First-principles data

[GW (G0W0@r²SCAN)] Bi2Sb2STe5 (P2/m, no. 10), atomically thin sheet, 1 layer: theoretical direct gap E_g,dir = 1.532 eV